NbW$_{3}$S$_{7}$Se [Cm], chlorine at the sulfur position (site 4 of 7), 1 in 14; rVV10; DOS within ~0.4 eV of E$_{F}$ 0.201 states/eV per atom
Sc$_{2}$Ni$_{3}$Sn$_{2}$ [R3m], neutral scandium vacancy defect (13-fold site), 28-atom cell, from the pure elements; HSE06 (remark: doubtful: it includes the strain energy of another functional's geometry); E$_{form}$ 3.69 eV
VCr$_{6}$ [C2/m]; r2SCAN; DOS within ~0.4 eV of E$_{F}$ 0.576 states/eV per atom
MnFe2Al3 [P4/mmm], (101) surface, 5.4 Å film; PBEsol; magnetic moment 0.79 μ_B/atom
TaNbCAs [P6$_{3}$mc], titanium at the tantalum position, 1 in 8; r2SCAN+SOC; DOS within ~0.4 eV of E$_{F}$ 0.312 states/eV per atom
WRh$_{5}$ [P-62m]; optB86b-vdW; DOS within ~0.4 eV of E$_{F}$ 1.046 states/eV per atom
ZrTiAg, (100)-oriented film, about 9 Å thick; PBEsol; workfunction 3.55 eV
Mg2SeTe [P4/mmm], (110) surface, 14.3 Å film; mBEEF; conduction band minimum below the vacuum level 3.94 eV
(11-20) Cs$_{4}$ZnAs$_{2}$ surface [R-3m], 9.2 Å film; r2SCAN; conduction band minimum below the vacuum level 1.79 eV
FeSb$_{2}$F$_{8}$ [C2/m]; PBEsol; largest on-site spin moment 3.495 μ_B
ZrCu9In2 [R-3m]; r2SCAN; DOS within ~0.4 eV of E$_{F}$ 0.433 states/eV per atom
willemite-II Si$_{3}$N$_{4}$, neutral hydrogen interstitial, 28-atom cell, N-rich; r2SCAN; E$_{form}$ 3.73 eV
TaNbNi [Fddd]; HSE06; theoretical bandgap energy 0.00 eV
Ti4PtZn [P4/mmm]; WC; DOS within ~0.2 eV of E$_{F}$ 0.736 states/eV per atom
CuIn$_{2}$Bi$_{2}$ [C2/c], neutral indium antisite on the bismuth site, 30-atom cell; r2SCAN (remark: doubtful: the result may have an error that comes from the set-up or the analysis); mean radial displacement of the defect's first coordination shell (positive outward) 0.010 Å
MgPb$_{5}$S$_{2}$Se$_{4}$ [P-1], tin at the lead position (next to 6 Se), 1 in 20; r2SCAN; theoretical largest energy gap near the Fermi level 0.893 eV; theoretical HOMO-LUMO energy gap ΔE$_{HL}$ 0.893 eV